| compound | symmetry | case | theory | remark | result |
|---|---|---|---|---|---|
| CsSn2I5 | #140 | Te(I) | the study of a defect (r²SCAN+rVV10, against HSE06's band edges, with one trapped carrier's self-interaction removed) | - | mid-gap defect formation energy in the most favourable chemical-potential limit 0.56 eV |
| TlVO3·H2O | #4 | - | DFT (r2SCAN) | - | volume 13 Å³ per atom |
| ZrGa2Ge | #139 | - | DFT (r2SCAN) | - | magnetic moment 0.0 μB/atom |
| Ba2IrPt2 | #64 | (010) face | DFT (r2SCAN) | - | E_vac − EF 2.3 eV |
| CaTbAl4 | F-43m | - | BEEF-vdW | - | volume 21 Å³ per atom |
| 10^19.35 cm⁻³ Be-doped GaAs from growth at 600 °C and anion share 0.7 | - | - | r²SCAN | - | log₁₀(p/cm⁻³) 19.35; acceptor ionization energy EA 0.0202 eV; log10 of the compensating charge concentration in cm⁻³ 13.05; supersaturation of the dopant -0.385 eV |
| AcOI | #129 | - | r²SCAN+rVV10 | - | magnetic moment 0.0 μB/atom |
| Pr2Y2O4S3 | Amm2 | - | DFT (r2SCAN) | 4f levels left out | theoretical direct gap Eg^dir 2.57 eV |